compound; symmetry; method; result
C₆H₆N₄O₂; No. 2; r2SCAN+rVV10; "elastic constant (C24) -13.1 GPa; elastic constant (C25) -2.5 GPa; elastic constant (C26) 4.6 GPa; elastic constant (C34) -0.2 GPa; elastic constant (C35) 9.6 GPa; elastic constant (C36) 1.9 GPa"
HfZr₂PdCu₂Al₃; No. 38; r2SCAN; "elastic constant (C44) 72.6 GPa; elastic constant (C55) 103 GPa; elastic constant (C66) 105 GPa"
La₃Pd₄Ga₂; No. 12; r2SCAN; "elastic constant (C11) 97.6 GPa; elastic constant (C12) 83.0 GPa; elastic constant (C13) 67.0 GPa; elastic constant (C22) 123 GPa; elastic constant (C23) 81.2 GPa; elastic constant (C33) 89.4 GPa"
Mg₂NiF₆; No. 136; r2SCAN+U; "elastic constant (C11) 144 GPa; elastic constant (C12) 102 GPa; elastic constant (C13) 75.2 GPa; elastic constant (C33) 210 GPa; elastic constant (C44) 52.4 GPa; elastic constant (C66) 102 GPa"
MnBC5O5Cl2; Fdd2; r2SCAN+U+rVV10; "elastic constant (C11) 21.0 GPa; elastic constant (C12) 4.5 GPa; elastic constant (C13) 4.3 GPa; elastic constant (C22) 25.1 GPa; elastic constant (C23) 3.0 GPa; elastic constant (C33) 28.5 GPa"
La₂Co₂Te; No. 194; r2SCAN; "elastic constant (C11) 101 GPa; elastic constant (C12) 50.8 GPa; elastic constant (C13) 46.3 GPa; elastic constant (C33) 130 GPa; elastic constant (C44) 30.9 GPa"
CaAgScTe3; C2/m; r2SCAN+rVV10; elastic constant (C46) 0.6 GPa
V₃CP; No. 63; r2SCAN; "elastic constant (C44) 118 GPa; elastic constant (C55) 166 GPa; elastic constant (C66) 162 GPa"